DFT results

We ran rev-vdW-DF2 on the TaN(10-11) surface reaction Ta(CH3O)2(NH)* → Ta(CH3O)2N* + H* (ε phase, N-terminated slab) and found that its N–H distance in the transition state, breaking bond is 1.35 Å, its magnitude of the TS imaginary frequency with the slab atoms held fixed is 1601 1/cm, its net atomic Bader charges summed over the adsorbate in the transition state is -0.42 e and its zero-point energy correction to the forward activation energy is -0.13 eV.
We ran rev-vdW-DF2 on the transfer of one hydrogen atom from adsorbed CH2NH2 to the Mo/N-terminated β-Mo2N(001) surface to leave adsorbed CH2NH and found that its N–H distance in the transition state, breaking bond is 1.49 Å, its magnitude of the TS imaginary frequency with the slab atoms held fixed is 1277 1/cm, its net atomic Bader charges summed over the adsorbate in the transition state is -0.74 e and its zero-point energy correction to the forward activation energy is -0.24 eV.
When NH2* → NH* + H* on Ru(0001) at a NH precoverage of 5.9 nm⁻² (periodic surface cell of 1.02 square nanometres) is calculated with rev-vdW-DF2 (remark: counts from the reactant's rearranged layer), the N–H distance in the transition state, breaking bond is 1.45 Å, the magnitude of the TS imaginary frequency with the slab atoms held fixed is 1113 1/cm, the net atomic Bader charges summed over the adsorbate in the transition state is -0.53 e and the zero-point energy correction to the forward activation energy is -0.18 eV.
We ran rev-vdW-DF2 on *CH2NH → *CH2N + *H over Mo(110) and found that its N–H distance in the transition state, breaking bond is 1.41 Å, its magnitude of the TS imaginary frequency with the slab atoms held fixed is 1211 1/cm, its net atomic Bader charges summed over the adsorbate in the transition state is -0.93 e and its zero-point energy correction to the forward activation energy is -0.14 eV.
We ran rev-vdW-DF2 on the reaction Ti(NH2)CpCl2* → TiCp(NH)Cl2* + H* on N/Ti-terminated TiN(100) (remark: further bonds break past the saddle) and found that its N–H distance in the transition state, breaking bond is 1.45 Å, its magnitude of the TS imaginary frequency with the slab atoms held fixed is 1094 1/cm, its net atomic Bader charges summed over the adsorbate in the transition state is -0.59 e and its zero-point energy correction to the forward activation energy is -0.17 eV.
When *NH2NH → *NHNH + *H over Rh(111) is calculated with rev-vdW-DF2, the N–H distance in the transition state, breaking bond is 1.54 Å, the magnitude of the TS imaginary frequency with the slab atoms held fixed is 1003 1/cm, the net atomic Bader charges summed over the adsorbate in the transition state is -0.26 e and the zero-point energy correction to the forward activation energy is -0.26 eV.
When the formation of CHNH* and an adsorbed hydrogen atom from CHNH2* on silicon-terminated C49-type TiSi2(021) (Miller indices for a < c < b) is calculated with rev-vdW-DF2 (remark: the surface itself rearranges), the N–H distance in the transition state, breaking bond is 1.39 Å, the magnitude of the TS imaginary frequency with the slab atoms held fixed is 1257 1/cm, the net atomic Bader charges summed over the adsorbate in the transition state is -1.28 e and the zero-point energy correction to the forward activation energy is -0.20 eV.